Computed values

* aqueous cleavage of the Ga-N bond of GaF₂(H₂O)-NHGa(OH)₂(H₂O) (a cluster model of GaN) by H₂O₂ (keeping its O-O bond), 3 further explicit waters, etchant at 1 mol/L, an alternative to the lowest path found, a path on which the metal first binds the new group: ωB97M-V/SMD//B3LYP-D4 (remark: this method missed its lab check; the metal has fewer neighbors than in many solids, so may react far more easily than its film; the metal may hold too few waters; ωB97M-V's barriers on metals are below measured ones; forms with a further bridge, which can be much lower, were left out) ΔG‡ at 25 °C (maximum rise in G from the reactants or any prior minimum) 72.9 kJ/mol
* nickel monosilicide (NiSi) in Pnma, #62, vacancy-assisted Ca migration, on Si's site, paired with a vacancy of Si, axes b < a < c, rich limits set by the pure elements or spontaneous vacancies, ignoring other compounds: r2SCAN (remark: this method missed its lab check; an upper bound; diffusion in real samples may be far faster) diffusion activation energy at the equilibrium vacancy concentration under Ni-rich conditions 1.47 eV, diffusion activation energy at the equilibrium vacancy concentration under Si-rich conditions 2.41 eV
* silicon (Si), S_Si defect, neutral: r2SCAN (remark: rough, as its electronic state depends on the k-points) S displacement from the ideal lattice site 0.01 Å
* HgI₂ crystal, layered structure, space group P42/nmc, 8 formula units per primitive cell: r2SCAN-D4//rev-vdW-DF2 (remark: the same calculation in rev-vdW-DF2 missed its lab check on differences between like compounds; melting and decomposition are ignored) log₁₀(P_sat/Pa) at 25 °C -0.1, log₁₀(P_sat/Pa) at 100 °C 2.5, log₁₀(P_sat/Pa) at 150 °C 3.7, log₁₀(P_sat/Pa) at 200 °C 4.7, T_subl at p_sat = 1 Torr 360 K